First-principles data

1. In2AlP3 in P-3m1, neutral In vacancy, 24-atom cell: DFT (PBE) density of states within about 0.4 eV of the Fermi level 0.545 states/eV per atom
2. rutile rhodium dioxide, neutral boron interstitial (Bᵢ), 24-atom cell: DFT (PBEsol) largest shift of a host atom 0.313 Å
3. Pb2SeTe in R-3m, (11-20) surface, 4.4 Å film: DFT (PBE) electron affinity 3.4 eV
4. Ga₃As₂Sb in I4̄m2, (1 0 0) face, 8.4 Å film: PET-OMat-S+D3(BJ) (machine-learned potential) surface energy 0.7 J/m2
5. TiHfCN in P4/mmm, (1 1 0) face, 8.9 Å film: DFT (PBE) density of states within about 0.2 eV of the Fermi level 0.257 states/eV per atom
6. PtCu₃ in Pmmm, (1 1 0) face, 6.5 Å film: DFT (PBE) mean distance to the nearest neighbour 2.586 Å, distance between the film's outermost nuclei 4.348 Å, shortest distance between two atoms 2.553 Å
7. Cu3Au-type AuAg₃, (1 1 1) face, 4.8 Å film: WC (remark: doubtful: it includes the strain energy of another functional's geometry) surface energy 1.0 J/m2
8. Zn₂PI in R3m, (112̄0) face, 6.0 Å film: DFT (PBE) ionization potential 5.6 eV
9. Ti3TaNi2Al6 in P2/m: SevenNet-0 (machine-learned potential) shear modulus (Hill average) 30.74 GPa, Young's modulus (Hill average) 86.23 GPa
10. InGaAlAs₃ in Pm, lead substituting for aluminum (Pb_Al) (site 1 of 2), 1 in 4: DFT (PBEsol) substitution energy 1.6 eV
11. wurtzite ZnS in P63mc, (11-20) surface, 9.5 Å film: DFT (PBEsol) mean distance to the nearest neighbour 2.277 Å, distance between the film's outermost nuclei 7.818 Å, shortest distance between two atoms 2.233 Å
12. Sc₂CO in R3̄m, (101̄0) face, 5.6 Å film: r2SCAN meta-GGA mean distance to the nearest neighbour 2.092 Å, distance between the film's outermost nuclei 4.556 Å, shortest distance between two atoms 2.018 Å
13. Bi2InSbS2Te4 in Pm: PBE+D3(BJ) (remark: doubtful) electron effective mass 0.13 m_e
14. rock-salt ZrC in Fm-3m, Ta substituting for Zr, 25% Ta: WC density of states within about 0.4 eV of the Fermi level 0.220 states/eV per atom
15. NaSn₂ in C2/m, neutral native sodium interstitial (Naᵢ), 24-atom cell, Na-rich: DFT (PBEsol) formation energy 0.5 eV
16. silicon carbide in I4̄m2, neutral antisite silicon on the carbon sublattice (Si_C), under -1.2% of biaxial strain in the (001) plane, 32-atom cell, Si-rich: BLYP (remark: doubtful: it includes the strain energy of another functional's geometry) formation energy 4.6 eV
17. SnPb₃C₂Ge₂ in R3m: DFT (PBEsol) (remark: doubtful: the cell and its end members may not have kept one structure) energy of mixing from Pb2CGe and Sn2CGe in the R3m structure -40.09 meV/atom
18. Ta₃Al₅ in Pmmm, neutral vacant tantalum site (Va_Ta) (next to 10 Al and 2 Ta), 32-atom cell, Ta-rich: PET-MAD-S 1.6 (machine-learned potential) formation energy 1.3 eV
19. 1T-hafnium disulfide, 2D sheet, 1 layer: DFT-LDA cleavage energy 0.2 J/m2
20. AuGaTe₂ in P3m1, (112̄0) face, 4.4 Å film: optB88-vdW electron affinity 3.9 eV
21. Ge3Si3N8 in R-3m, Al substituting for Si (6-fold site), 1 in 6: PET-OMat-S (machine-learned potential) substitution energy 0.6 eV
22. InGa₅P₆ in P1, neutral vacant phosphorus site (Va_P) (site 3 of 6), 24-atom cell: HSE06 hybrid DFT calculated widest gap near the Fermi level 0.380 eV, calculated gap between filled and empty levels 0.000 eV
23. Ta₂Nb₂BC in P3̄m1, (101̄0) face, 5.4 Å film: DFT-LDA density of states within about 0.2 eV of the Fermi level 0.761 states/eV per atom
24. TiZrCN in P4/mmm, (1 1 0) face, 9.0 Å film: r2SCAN meta-GGA surface energy 1.3 J/m2
25. half-Heusler YAuSn, neutral vacant gold site (Va_Au), 24-atom cell, from the pure elements: MACE-MPA-0 (machine-learned potential) formation energy 1.7 eV
26. InGaS2 in P-6m2, Br substituting for S (next to 3 In), 6.25% Br: HSE06 hybrid DFT calculated gap between filled and empty levels 0.000 eV
27. wurtzite lithium chloride, (101̄0) face, 13.6 Å film: r2SCAN meta-GGA ionization potential 7.8 eV
28. La₂FeAlO₆ in R3̄, neutral vacant lanthanum site (Va_La), 40-atom cell: DFT-LDA net spin moment of the cell 17 μB, largest spin moment on one atom 4.036 μB
29. BeZnO2 in I-42d, (110) surface, 9.0 Å film: PBE+D3(BJ) (remark: doubtful: it includes the strain energy of another functional's geometry) surface energy 1.5 J/m2
30. HfSn2GeSi2N8 in Pm: revPBE (remark: doubtful: it includes the strain energy of another functional's geometry) formation energy -0.2 eV/atom
31. SiCO₄ in P2₁, gallium substituting for carbon (Ga_C), 1 in 4: PBEsol+D3 net spin moment of the cell 1 μB, largest spin moment on one atom 0.267 μB
32. WCrSi4 in C2/m, (100) surface, 7.7 Å film: DFT (PBEsol) (remark: doubtful) surface energy 2.6 J/m2